Simulation summary

A free-standing 1.28 nm diameter [110] nanowire of W in Im-3m (36 atoms per repeat) was studied in PBEsol on rescaled r2SCAN geometries, where its electronic density of states at the Fermi energy, N(EF) equals 0.881 states/(eV atom).

Within PBEsol, chemical (antisite) disorder in Al3Sc in Pm-3m (long-range order parameter 0.74, where 1 is ordered and 0 random) is found to have an electronic density of states at the Fermi energy, N(EF) of 0.47 states/(eV atom) and an E − E_perfect per atom of 0.134 eV atom⁻¹.

Al randomly substituted for Re in AlRe2 in I4/mmm (6.2 per 100 lattice sites, or 9% of the Re sites) was studied in PBEsol, where its electronic density of states at the Fermi energy, N(EF) equals 0.47 states/(eV atom).

Within PBEsol, a self-supporting film (orientation (111), thickness 1.2 nm) of Co in Fm-3m (6 atomic layers) is found to have an electronic density of states at the Fermi energy, N(EF) of 0.855 states/(eV atom).

Within PBEsol, a free-standing 0.45 nm thick (111) film of Pt in Fm-3m (2 atomic layers) is found to have an electronic density of states at the Fermi energy, N(EF) of 2.71 states/(eV atom).

A self-supporting film (orientation (0001), thickness 0.43 nm) of Ru in P63/mmc (2 atomic layers) was studied in PBEsol on rescaled r2SCAN geometries, where its electronic density of states at the Fermi energy, N(EF) equals 1.05 states/(eV atom).

Within r2SCAN on PBEsol geometries, N atoms randomly occupying interstitial sites in Al2Cu in I4/mcm (11.9 per 100 lattice sites) (remark: a cell changed shape, which a film might not allow) is found to have an electronic density of states at the Fermi energy, N(EF) of 0.26 states/(eV atom).

O randomly substituted for C in CTa in Fm-3m (5.8 per 100 lattice sites, or 12% of the C sites) was studied in r2SCAN on PBEsol geometries, where its electronic density of states at the Fermi energy, N(EF) equals 0.31 states/(eV atom).

A free-standing 1.16 nm thick (100) film of Ir in Fm-3m (6 atomic layers, with 6.7 F atoms/nm² adsorbed in an ordered layer on the top face) was studied in PBEsol + non-self-consistent spin-orbit coupling on rescaled r2SCAN geometries, where its DOS at EF per conductor atom equals 0.960 states/(eV atom).

S randomly substituted for N in NTa2 in P-3m1 (3.0 per 100 lattice sites, or 9% of the N sites) was studied in PBEsol, where its electronic density of states at the Fermi energy, N(EF) equals 0.41 states/(eV atom).

Vacancies created by randomly removing Ru atoms in Al3Ru2 in I4/mmm (6.0 per 100 lattice sites, or 15% of the Ru sites) was studied in r2SCAN on PBEsol geometries, where its electronic density of states at the Fermi energy, N(EF) equals 0.30 states/(eV atom).

Within LDA on PBEsol geometries, C randomly substituted for Si in Si2Ti in Fddd (11.9 per 100 lattice sites, or 18% of the Si sites) (remark: the lattice partly rebuilt itself on relaxing) is found to have an electronic density of states at the Fermi energy, N(EF) of 0.43 states/(eV atom).

Within PBEsol on rescaled r2SCAN geometries, a self-supporting film (orientation (100), thickness 0.64 nm) of NTi in Fm-3m (3 atomic layers, with 5.6 F atoms/nm² adsorbed in an ordered layer on the top face) is found to have a DOS at EF per conductor atom of 0.326 states/(eV atom).

A free-standing 1.24 nm thick (100) film of CoSi2 in Fm-3m (9 atomic layers, both faces Si-terminated, with 7.1 F atoms/nm² adsorbed in an ordered layer on the top face) was studied in RPBE on rescaled r2SCAN geometries, where its DOS at EF per conductor atom equals 0.439 states/(eV atom).

A self-supporting film (orientation (110), thickness 1.05 nm) of AlRu in Pm-3m (5 atomic layers, with 7.9 N atoms/nm² adsorbed in an ordered layer on the top face) was studied in RPBE on rescaled r2SCAN geometries (remark: functionals differ widely on its moments), where its DOS at EF per conductor atom equals 0.983 states/(eV atom).

P randomly substituted for Si in MoSi2 in I4/mmm (5.8 per 100 lattice sites, or 9% of the Si sites) was studied in PBEsol, where its electronic density of states at the Fermi energy, N(EF) equals 0.18 states/(eV atom).

A self-supporting film (orientation (111), thickness 4.03 nm) of Ag in Fm-3m (17 atomic layers) was studied in PBEsol + non-self-consistent spin-orbit coupling on rescaled r2SCAN geometries, where its electronic density of states at the Fermi energy, N(EF) equals 0.272 states/(eV atom).

Within PBEsol, randomly placed Si atoms on Ni sites in Ni3Si in Pm-3m (5.8 per 100 lattice sites, or 8% of the Ni sites) is found to have an electronic density of states at the Fermi energy, N(EF) of 0.62 states/(eV atom).

Within PBEsol + non-self-consistent spin-orbit coupling on rescaled r2SCAN geometries, a self-supporting film (orientation (0001), thickness 0.72 nm) of NTa in P-6m2 (5 atomic layers, both faces Ta-terminated, with 6.7 Cl atoms/nm² adsorbed in an ordered layer on the top face) (remark: a slightly lower magnetic state may exist) is found to have a DOS at EF per conductor atom of 0.373 states/(eV atom).

Vacancies created by randomly removing Al atoms in AlPd in P213 (6.2 per 100 lattice sites, or 12% of the Al sites) was studied in LDA on PBEsol geometries, where its electronic density of states at the Fermi energy, N(EF) equals 0.37 states/(eV atom).

V randomly substituted for Al in Al3V in I4/mmm (D022 structure, 6.2 per 100 lattice sites, or 8% of the Al sites, begun with parallel moments) was studied in PBEsol, where its electronic density of states at the Fermi energy, N(EF) equals 0.44 states/(eV atom).

a-Ru45Ta30C25 (melt-quenched) was studied in r2SCAN on PBEsol geometries (remark: a learned potential made the glass), where its D(EF) equals 0.54 states/(eV atom).

Chemical (antisite) disorder in Ni2Si in Pnma (long-range order parameter 0.74, where 1 is ordered and 0 random) was studied in r2SCAN on PBEsol geometries (remark: a cell changed shape, which a film might not allow), where its electronic density of states at the Fermi energy, N(EF) equals 0.53 states/(eV atom) and its E − E_perfect per atom equals 0.156 eV atom⁻¹.

Within r2SCAN on PBEsol geometries, vacancies created by randomly removing Zr atoms in NZr in Fm-3m (5.8 per 100 lattice sites, or 12% of the Zr sites) is found to have an electronic density of states at the Fermi energy, N(EF) of 0.23 states/(eV atom).

A free-standing 1.1 nm thick (100) film of CoSi in P213 (20 atomic layers, both faces Co/Si-terminated and cut 0.87 Å above the next Co/Si layer) was studied in r2SCAN (remark: magnetic here, unlike the bulk, perhaps spuriously; functionals differ widely on its moments), where its electronic density of states at the Fermi energy, N(EF) equals 0.271 states/(eV atom).

A free-standing [10-10] NW (diameter 0.83 nm) of CW in P-6m2 (26 atoms per repeat, as W13C13) was studied in RPBE on rescaled r2SCAN geometries, where its electronic density of states at the Fermi energy, N(EF) equals 0.417 states/(eV atom).

Within PBEsol, vacancies created by randomly removing Rh atoms in Rh2Si in Pnma (6.2 per 100 lattice sites, or 9% of the Rh sites) (remark: the perfect host distorts too) is found to have an electronic density of states at the Fermi energy, N(EF) of 0.64 states/(eV atom).

Within r2SCAN on PBEsol geometries, antisite disorder in Al3Li in Pm-3m (long-range order parameter 0.74, where 1 is ordered and 0 random) is found to have an electronic density of states at the Fermi energy, N(EF) of 0.33 states/(eV atom) and an E − E_perfect per atom of 0.022 eV atom⁻¹.

A free-standing 0.43 nm diameter [100] nanowire of Rh in Fm-3m (4 atoms per repeat) was studied in PBEsol on rescaled r2SCAN geometries, where its electronic density of states at the Fermi energy, N(EF) equals 3.62 states/(eV atom).

A free-standing [100] NW (diameter 0.87 nm) of Al in Fm-3m (15 atoms per repeat) was studied in PBEsol on rescaled r2SCAN geometries, where its electronic density of states at the Fermi energy, N(EF) equals 0.501 states/(eV atom).

Within PBEsol, vacancies created by randomly removing Al atoms in Al8Mo3 in C2/m (6.1 per 100 lattice sites, or 8% of the Al sites) is found to have an electronic density of states at the Fermi energy, N(EF) of 0.32 states/(eV atom).

Within PBEsol, randomly placed Ca atoms on Al sites in Al2Ca in Fd-3m (5.9 per 100 lattice sites, or 9% of the Al sites) is found to have an electronic density of states at the Fermi energy, N(EF) of 0.50 states/(eV atom).